Computed values

Calculations on the transition state of the gas-phase ligand exchange Ni(CH2CHCH2)Cp + SiH2I2 → NiCpI + SiH2ICH2CHCH2 (triplet pathway) with ωB97X-D3(BJ) yield a Ni-C distance (breaking bond) of 2.05 Å, a Ni-C Mayer bond order (breaking bond) of 0.88, a Si-I distance (breaking bond) of 2.47 Å, a Si-I Mayer bond order (breaking bond) of 0.96, a Ni-I distance (forming bond) of 2.71 Å and a Ni-I Mayer bond order (forming bond) of 0.44.